formula, space group, case, theory, result
ThPt2, I4/mmm, -, SOGGA, E_form -1.16 eV/atom
Rh5AgIn4(101) surface, P4/mmm, d_slab = 12.5 Å, DFT-PBEsol, N(E) within ~0.2 eV of EF 0.578 states/eV per atom
WIrO4(010) surface, Cmmm, d_slab = 6.7 Å, PET-OMat-S (machine-learned potential), γ_surf 1.22 J m-2
elpasolite K2LiAlH6, -, "neutral K vacancy, 40 atoms per supercell", rSCAN, theoretical widest band gap in the vicinity of the Fermi level 3.053 eV; theoretical E_LUMO − E_HOMO 0.000 eV